DFT results

formula & space group & theory & remark & E_f [eV/atom] & experiment \\
\hline
Be5Se2Te3 & I-4m2 & PET-OMAD-S (machine-learned potential) & - & -0.5 & - \\
BaAgSi2P3 & P21/m & GGA-PBEsol & - & -0.5 & - \\
Ni3Sb & Pm-3m & DFT-LDA & - & -0.2 & Ni3Sb (δ, Pmmn): formation enthalpy = -75.3 kJ/mol, or -0.195 eV/atom \\
Ba3RhO6 & C2/m & optB86b-vdW & not the ground state; doubtful: it includes the strain energy of another functional's geometry & -2.1 & - \\
PbCdS2 & C2/m & rVV10 & - & -0.7 & - \\
PdPtSn2 & Pmn2_1 & r²SCAN & - & -0.5 & - \\
RhPt2Sn2 & P-3m1 & vdW-DF3-opt1 & - & -0.3 & - \\
W2GeP & P4mm & r²SCAN & - & -0.1 & - \\
Al2STe2 & I41md & MS-PBEl & - & -0.6 & - \\
Sn4CGe3 & P-4m2 & r2SCAN+rVV10+SOC & - & 0.4 & - \\
Sn2HfSiO8 & Imm2 & HSE & doubtful: it includes the strain energy of another functional's geometry & -2.3 & - \\
KTlS & P3m1 & DFT-LDA & - & -0.8 & - \\